{"formula": "C12H4F4Cl2O2", "sg": "P-1", "case": "at 3 GPa", "xc": "r2SCAN+D3(BJ)", "maximum distance from C to its first-shell neighbors [Å]": 1.385, "relative volume change [%]": -14.50}
{"formula": "Br6 C6", "sg": "P2_1/c", "case": "ε_biax = -0.75% in the (100) plane", "xc": "HSE06+D3", "maximum distance from C to its first-shell neighbors [Å]": 1.397, "strain perpendicular to the (100) plane [%]": 0.434}
{"formula": "C12H12Cl4AuN2", "sg": "P-1", "case": "pressure: 1 GPa", "xc": "r2SCAN+D3(BJ)", "maximum distance from C to its first-shell neighbors [Å]": 1.443, "relative volume change [%]": -5.254}
{"formula": "C28H20N2O2S2", "sg": "P21/c", "case": "at 1.5 GPa", "xc": "r2SCAN+D3(BJ)", "maximum distance from C to its first-shell neighbors [Å]": 1.509, "relative volume change [%]": -8.237}
{"formula": "C8H14O4", "sg": "P1", "case": "ε_biax = +1% in the (010) plane", "xc": "rVV10", "maximum distance from C to its first-shell neighbors [Å]": 1.542, "strain perpendicular to the (010) plane [%]": -1.340}
{"formula": "C4 Lu1 Mn4 Sc1", "sg": "F222", "case": "ε_biax = +3.6% in the (001) plane", "xc": "DFT (r2SCAN)", "maximum distance from C to its first-shell neighbors [Å]": 2.053, "strain perpendicular to the (001) plane [%]": -3.458}
{"formula": "C2H2N6O4", "sg": "P2_1/c", "case": "pressure: 1.5 GPa", "xc": "r2SCAN+D3(BJ)", "maximum distance from C to its first-shell neighbors [Å]": 1.438, "relative volume change [%]": -7.387}
{"formula": "C18H14O2Se2", "sg": "P-1", "xc": "r2SCAN+D3(BJ)", "maximum distance from C to its first-shell neighbors [Å]": 1.418}